First-principles data

Task: estimate the r²SCAN on HSE06 geometries result for N$_{O}$–Zn$_{Al}$ in α-Al$_2$O$_3$ (charge -1, spin 1/2, about C1 symmetry, nucleus: Al with 5 O at 1.87 to 1.98 Å and 1 N at 1.88 Å, 1.88 Å from the atom with the most spin).
Answer: quadrupole coupling constant C$_Q$(²⁷Al) -6.21 MHz and net spin within the atom's Voronoi cell 0.000 electrons

Q: What does r²SCAN on r²SCAN+rVV10 geometries give for intact adsorbed MeOH on fluorinated (110) surface of rutile TiO$_2$ with 5.2 terminal and 5.2 bridging F atoms per nm² (θ = 0.87 nm⁻²) (remark: one of several forms of this termination; the surface is metastable, as it has a lower form)?
A: The ΔE$_{vac}$ (adsorbate-covered minus adsorbate-free surface) is -0.86 eV.

Task: estimate the r²SCAN result for rock-salt GaN co-doped with 12.5 at.% Zn and 12.5 at.% Ge (cation basis) (zero stress, one Ga$_{36}$Zn$_6$Ge$_6$N$_{48}$ special quasirandom structure (SQS)) (remark: not checked against measurements).
Answer: lattice parameter a 4.228 Å

Q: What does r²SCAN+rVV10 give for initially clean Ge(100)-p(2×2) with buckled dimers after adsorption of 9.4 N atoms per nm² (surface unit cell of 1.28 nm²) (remark: a rebuilt layer, which a real surface needn't reach; from a provisional projection)?
A: The ⟨ICOHP⟩ of intact Ge–Ge back bonds, before modification, surface Ge sites taking up 2 added N is -4.85 eV and the ICOHP_avg,after of retained Ge–Ge back bonds for surface Ge coordinated by 2 added N is -5.08 eV.

Q: What does rev-vdW-DF2 give for the elementary step CH$_2$C* → CH$_2$* + C* on Ti$_5$Si$_3$(0001) with mixed Si/Ti termination (remark: not checked against measurements; the program warned about an electronic state; an adsorbed atom has sunk below the surface)?
A: The reaction energy with each species adsorbed separately is -2.53 eV.

Q: What does HSE06 on r²SCAN geometries give for an O atom (bonded to 2 In and 2 Zn; 3.96 Å from the defect) at an O vacancy holding one H (charge +1; as H on metal; the missing O was bonded to 5 Zn; nearest metals Zn at 1.9 Å, Zn at 2.0 Å, Zn at 2.1 Å, Zn at 2.4 Å and Zn at 2.5 Å) in indium zinc oxide (amorphous, 1 In per 2 Zn) (remark: such values missed their lab check; a learned potential made the glass)?
A: The oxygen-17 quadrupolar coupling C_Q is 3.27 MHz.

Q: What does RPBE//r²SCAN+rVV10 give for the etch step (*Ge)(*Si)(*SiH)GeH + H2O(g) → (*Ge)(*Si)GeH(OH) + *SiH2 (H2O breaking the Ge-Si dimer bond) on (100) surface of Si$_{0.5}$Ge$_{0.5}$ in the 2×1 reconstruction with one H at each end of every dimer (initial d(Ge–H) = 1.54 Å, d(Ge–Si) = 2.40 and 2.46 Å, d(Ge–Ge) = 2.44 Å at the reacting Ge, cleaved bond 2.46 Å, cell area 1.22 nm²) (remark: r2SCAN+rVV10 missed its lab check on barriers; one random arrangement of the alloy)?
A: The E$_{act}$ (adsorbed reactants → TS) is 1.38 eV, the energy of the transition state with respect to the infinitely separated reactants is 1.52 eV, the back-reaction barrier is 1.19 eV and the largest energy rise from any state to a later one on the reaction profile (overall barrier) is 1.52 eV.

Task: estimate the r²SCAN+rVV10//rev-vdW-DF2 result for Al(N(CH3)2)3I adsorbed on Al/Cu-terminated η2-CuAl(001) (axes b < c < a) (remark: the same calculation in rev-vdW-DF2 missed its lab check).
Answer: formation energy (reference states: Al(s), CH$_4$(g), NH$_3$(g), HI(g), H$_2$(g)) 0.38 eV

Q: What does r²SCAN on HSE06 geometries give for Al$_{Hf}$–H$_{i}$ in ferroelectric orthorhombic HfO$_2$ (charge -1, spin 1/2, about C1 symmetry, nucleus: O with 1 H at 0.98 Å, 1 Al at 1.95 Å and 2 Hf at 2.37 to 2.40 Å, 2.37 Å from the atom with the most spin) (remark: this charge is never the stable one; the electron may be partly the host's own; in a test radical the isotropic part was over 25% off the all-electron value)?
A: The a$_{iso}$(¹⁷O) is -42.3 MHz and the electron–nuclear dipolar coupling constant T for ¹⁷O (A∥ = A$_{iso}$ + 2T) is -1.33 MHz.

Task: estimate the transition-state theory with Eckart tunneling on ωB97M-V//ωB97X-D3(BJ) result for the gas-phase protolysis Ta(CH3)3Cl2 + PH3 → Ta(CH3)3(PH2)Cl + HCl (remark: this method missed its lab check on rates).
Answer: log10 of the fraction of collisions leading to reaction at 100 °C (high-pressure limit) -24.8, log10 of the fraction of collisions leading to reaction at 200 °C (high-pressure limit) -20.4, log10 of the fraction of collisions leading to reaction at 300 °C (high-pressure limit) -17.5 and log10 of the fraction of collisions leading to reaction at 400 °C (high-pressure limit) -15.5

Task: estimate the HSE06 on r²SCAN+rVV10 geometries result for polar orthorhombic ZrO$_2$ (space group 29) with a cation-site Ce fraction of 12.5% (film orientation (111), 0% biaxial strain, single quasi-random Zr$_{28}$Ce$_4$O$_{64}$ supercell, lowest unconstrained path located for switching 32 formula units) (remark: not checked against measurements).
Answer: transition-state energy for polarization switching, relative to the initial polar state 22.3 meV per formula unit

Task: estimate the r²SCAN+rVV10//rev-vdW-DF2 result for the elementary step H$_2$O(ad) → OH(ad) + H(ad) on acac-modified Rh(111) (ligand density 1.9 nm⁻²) (1.57 nm² cell, acac: acetylacetonate) (remark: the same calculation in rev-vdW-DF2 missed its lab check on clean surfaces' barriers; the slab's lower magnetic state isn't used).
Answer: activation energy (E$_a$) relative to the adsorbed reactant state 1.08 eV and E$_a$ of the reverse step, with the products adsorbed apart as the reference 0.92 eV

Q: What does r²SCAN+rVV10 give for a free-standing ZrO$_2$ slab (parent phase: tetragonal P42/nmc, orientation: (110), cation layers: 2) (bare slab, lateral cell dimensions optimized, areas based on the original cut, indices in the 3.6 × 3.6 × 5.2 Å basis) (remark: not checked against measurements; the film left that phase as it relaxed, and what it became depends on the search)?
A: The surface excess energy per unit area relative to the parent crystal, averaged over both sides is 0.954 J m-2, the energy with respect to the bulk monoclinic (P21/c) phase is 848.5 meV per cation and the absolute vacuum-level difference between the two surfaces is 0.00 eV.

Q: What does HSE give for the point defect Pt$_{i}$ in 3C-SiC (at the global minimum of its migration energy profile) (remark: a rival form or path lies close; not checked against measurements)?
A: The relaxation volume ΔV$_{rel}$ of the +2 charge state, Fermi energy at the valence band edge is 23.0 Å3 and the relaxation volume for q = +2, E$_F$ at the CBM is 22.2 Å3.

Q: What does rev-vdW-DF2 give for Cu(cyclo[CH2CH2CHCHCH2CHCHCH])(hfac) adsorbed on Al/Cu-terminated θ-CuAl2(101) (hfac: hexafluoroacetylacetonate) (remark: this method missed its lab check; a bond is so stretched that an adsorbate may be little more than its pieces)?
A: The formation energy (reference states: Cu(s), CH$_4$(g), H$_2$O(g), HF(g), H$_2$(g)) is 15.88 eV.

Q: What does r²SCAN give for an O atom (bonded to 4 In; 3.68 Å from the defect) at interstitial H (charge -1; as a hydroxyl; nearest metals In at 2.6 Å, In at 2.7 Å, In at 2.7 Å, In at 2.7 Å and In at 2.9 Å) in a-In$_2$O$_3$ (remark: not checked against measurements; a learned potential made the glass; it may ionize in a larger cell; metals trap two of the electrons, and in HSE06 such forms are almost never as stable as charge +1; without the cell's charged background, about 0.2 eV higher per unit of positive charge; with the core hole its sign may differ)?
A: The initial-state contribution to the O 1s binding energy shift from the average over O atoms in the defect-free film is 0.03 eV and the O 1s binding energy shift without final-state effects, relative to the same atom in the absence of the defect is -0.24 eV.